unsupported 4-cation-layer slab model of the rutile (P42/mnm) SnO$_2$ (110) surface, 2×1 cell, with 2 × (O replaced by 2 F) on each face per 43 Å² cell
functional: PBEsol on r2SCAN+rVV10 geometries
remark: not checked against measurements
γ$_{surf}$ (mean of both faces, relative to the crystal and free HF and H2O at 0 K): -0.04 J/m2
energy relative to the bulk rutile (P42/mnm) phase and free HF and H2O at 0 K: -12.7 meV per cation
surface reaction energy for HF on the bare film, per O swapped for 2 F with H$_2$O eliminated (negative if downhill): -1.575 eV
absolute difference in E$_{vac}$ between the top and bottom surfaces: 0.00 eV

the gas-phase dissociative electron attachment e⁻ + AcOMe → OAc⁻ + CH3, parent molecule: methyl acetate
functional: PBE0-D3(BJ)//ωB97X-D3(BJ)
remark: not checked against measurements
thermochemical reaction threshold ΔE(0 K): 0.52 eV

amorphous SiO2 with 4.1 OH per nm², reaction O-H* + (O)2Si(OEt)2* → (O)3Si(OEt)* + EtOH (later ligand exchange; following O-H* + Si(OEt)4 → O-Si(OEt)3* + EtOH and then O-H* + O-Si(OEt)3* → (O)2Si(OEt)2* + EtOH; the grafted Si is bonded to two O of the surface), 1.45 nm² cell
functional: r2SCAN+rVV10
remark: not checked against measurements; may be largely strain; one patch of a glass that a learned potential made
E$_{rxn}$ to fully separated products: 1.75 eV
ΔE$_{rxn}$ (adsorbed products, before desorption): 0.94 eV
desorption energy of the volatile product: 0.81 eV

In dangling bond (backed by two As and one O) with Si in place of the In near the interface of HfO2 on In-terminated InAs(001), 0.2 Å into InAs from interface 1 (cation-terminated top (001) face of InAs, in contact with HfO$_2$)
functional: DFT-r2SCAN
remark: one site in one model; one charge is only metastable; the same calculation in HSE06 missed its lab check
trap energy E$_T$ − E$_V$ for the +1/0 transition, with respect to the InAs valence band: 0.70 eV

reaction Mo((CH3)3CNH)((CH3)3CN)(NH3)* → Mo((CH3)3CNH2)((CH3)3CN)(NH2)* on Mo/N-terminated β-Mo2N(001)
functional: RPBE//rev-vdW-DF2
remark: the program warned about an electronic state; further bonds break past the saddle
reaction barrier measured from the adsorbed reactant: 1.20 eV

surface reaction CH$_2$CHCH$_2$O* + O* ⟶ CH$_2$CHCHO* + OH* on the Cu(111) slab
functional: optB88-vdW//rev-vdW-DF2
remark: the same calculation in rev-vdW-DF2 missed its lab check
E$_{TS}$ − E$_{IS}$, with the reactants adsorbed separately as the initial state: 0.78 eV

pristine monoclinic HfO$_2$($\bar{1}$11), surface O atom (bonded to 2 Hf, and to Si of the adsorbate; 0.1 Å above the adsorbate-free surface's top heavy atom) beside the adsorbed product of the step SiMe3(NMe2) → SiMe3* + NMe2*, areal coverage of 0.76 per square nanometer
functional: PBEsol ΔSCF on r2SCAN+rVV10 geometries
remark: its lab check passed, but had no case like this; the product may have lower forms
O 1s core-level binding energy (CLBE, from the surface's pre-adsorption vacuum level, aligned to one measured peak): 536.23 eV
O 1s relative binding energy (substrate line set to zero): 0.58 eV

amorphous Ga-Zn-O with Ga:Zn = 5:1, Ga atom (neighbours O at 1.83, 1.86, 1.87 and 1.90 Å; nearest metal Ga at 2.97 Å; 4.62 Å from the defect) at an O vacancy holding one H (charge 0; as H on metal; the missing O was bonded to 3 Ga; nearest metals Ga at 1.7 Å, Ga at 1.8 Å, Ga at 2.0 Å, Ga at 3.2 Å and Ga at 3.5 Å)
functional: LAK on r2SCAN geometries
remark: not checked against measurements; a learned potential made the glass; the isotropic part lacks core polarization; this form is never the stable one in HSE06
⁶⁹Ga Fermi-contact hyperfine constant: 114 MHz
principal hyperfine parameter A$_{ii}$(⁶⁹Ga), smallest by absolute value: 110 MHz
principal ⁶⁹Ga hyperfine coupling constant of intermediate magnitude: 111 MHz
largest-magnitude ⁶⁹Ga A-tensor principal component: 122 MHz

β-Si3N4 (P63/m), interstitial Ti, charge +2, spin 1, about S6 symmetry, nucleus: Si with 4 N at 1.72 to 1.75 Å, 4.54 Å from the atom with the most spin, mean of 6 alike
functional: PBEsol on HSE06 geometries
integrated spin magnetization in the atom's Voronoi volume: 0.002 electrons

Si(100)-(2×1), with one F on each dimer atom, etch step (*Si)2(*SiF)SnF + HF(g) → (*Si)(*SiF)SnF2 + *SiH (HF breaking the Sn-Si back bond; Sn in place of the reacting Si atom), 1.18 nm² cell
functional: RPBE//r2SCAN+rVV10
remark: not checked against measurements
reactant adsorption energy (negative if bound): -0.19 eV
reaction energy ΔE$_r$ (product relative to isolated reactants): 0.48 eV

alpha-Al$_2$O$_3$, interstitial Ru, charge +2, atom: O with 4 Al at 1.89 to 2.07 Å and 1 Ru at 2.05 Å, 2.0 Å from the defect
functional: HSE06 ΔSCF on r2SCAN geometries
remark: such values missed their lab check
binding-energy shift of the O 1s photoemission peak from its position in the defect-free material: 1.28 eV

surface-bound SiClN(CH$_3$)$_2$ on silicon-terminated NbSi$_2$(10$\bar{1}$2)
functional: r2SCAN+rVV10//rev-vdW-DF2
remark: the same calculation in rev-vdW-DF2 missed its lab check
formation energy relative to CH$_4$(g), NH$_3$(g), SiH$_4$(g), HCl(g) and H$_2$(g): -0.57 eV